DFT results

Calculations on Mg2NiSi (P6_3/mmc) with HISS yield an electronic density of states near the Fermi level (within about 0.2 eV) of 0.268 states/eV per atom.

Calculations on W6CoRh5 (P1) with r2SCAN yield a calculated E_gap of 0.00 eV.

Calculations on ordered In0.4Ga0.6P(1 0 0) surface (I-4m2) (5.9 Å thick film) with HSE06 yield a calculated E_gap of 0.96 eV. Measurements on In0.4Ga0.6P (alloy, F-43m) find an optical gap of 1.85 eV (continuous film 3-3.5 nm thick on GaP(111), ion-implanted and annealed, light absorption edge extrapolation).

With r2SCAN+D3(BJ), we obtain for Cl substituting for O (site 1 of 3) in CdGa2O4 (Ama2) (1 in 24) a substitution energy E_sub of 2.14 eV.

With PBEsol, we obtain for ordered Na0.25Li0.75S (C222) a one-third of the trace of the high-frequency dielectric tensor of 3.845 and a long-wavelength refractive index n∞ averaged over polarisation directions of 1.961.

Calculations on the Va_Ni× defect (site 1 of 3) in La2IrNi4Sb3 (P-4m2) (30-atom simulation cell) with PBEsol yield an electronic density of states near the Fermi level (within about 0.4 eV) of 0.892 states/eV per atom.

Calculations on Sc substituting for Mn in MnRu2Sb (Fm-3m) (1 in 8) with r2SCAN yield a substitution energy E_sub of -1.70 eV.

With SevenNet-l3i5 (machine-learned potential), we obtain for the Nb_Mo defect (15-fold site) in Mo3NiB3 (Cmcm) (substitution level 1/18) a substitution energy E_sub of -0.45 eV.